DFT results

| Compound | Case | Theory | Remark | Result |
|---|---|---|---|---|
| [CoF₃(OH)(H₂O)₂]⁻(aq) | geometry: octahedral, multiplicity: 1 | ωB97M-V/SMD//B3LYP-D4 with no outer waters | a species may have a lower form | lowest Wiberg bond order from Co to F 0.36; highest Wiberg bond order from Co to F 0.40; Wiberg bond order from Co to hydroxide 0.56; lowest Wiberg bond order from Co to water 0.22; highest Wiberg bond order from Co to water 0.27 |
| [CoF₅(H₂O)]²⁻(aq) | geometry: octahedral, multiplicity: 1 | ωB97M-V/SMD//B3LYP-D4 with no outer waters | a species may have a lower form | lowest Wiberg bond order from Co to F 0.35; highest Wiberg bond order from Co to F 0.40; Wiberg bond order from Co to water 0.27 |